Simulation summary

Crystal, System, Theory, Remark, ¹⁷O NMR quadrupolar coupling parameter C_Q [MHz]
"amorphous multicomponent oxide with In, Ga and Zn cations in a mole ratio of 1:3:2", "O atom (bonded to 1 Ga and 2 Zn; 3.47 Å from the defect) at interstitial H (charge -1; as a hydroxyl; nearest metals Zn at 2.4 Å, Ga at 2.4 Å, In at 2.7 Å, Zn at 2.8 Å and Zn at 2.8 Å)", HSE06 on r2SCAN geometries, "such values missed their lab check; a learned potential made the glass; metals trap two of the electrons, and in HSE06 such forms are almost never as stable as charge +1", -2.89